First-principles data

Task: estimate the DFT-r2SCAN result for Nb$_2$Ce$_5$O$_{12}$ (10$\bar{1}$) (C2/m, no. 12).
Answer: vacuum work function 2.53 eV

Task: estimate the DFT-r2SCAN result for LaTlSe$_2$ (R$\bar{3}$m, no. 166).
Answer: lattice thermal conductivity κ$_a$ at 300 K from r2SCAN BTE calculations 1.26 W/mK, lattice thermal conductivity along the b axis at 300 K (BTE, r2SCAN) 1.26 W/mK, lattice thermal conductivity along the c axis at 300 K (BTE, r2SCAN) 0.77 W/mK, Λ$_{50}$ at 300 K (phonon BTE, r2SCAN) 4.6 nm, κ$_L$ (avg., isotopically pure, 300 K, r2SCAN-BTE) 1.11 W/mK and four-phonon contribution to the total scattering rate of heat-carrying phonons at 300 K (BTE, r2SCAN) 23.2 %

Task: estimate the r2SCAN+U result for BaCr2(P2O7)2 (P-1).
Answer: calculated lowest direct bandgap 3.58 eV

Task: estimate the DFT-r2SCAN result for Cd$_5$Ba$_3$ (P6$_3$/mmc, no. 194).
Answer: theoretical density 6.03 g/cm³, signed distance to the hull of all other phases (positive above) 40 meV per atom, cohesive energy E$_c$ 1.76 eV/atom and DOS at E$_F$ 0.85 per eV per atom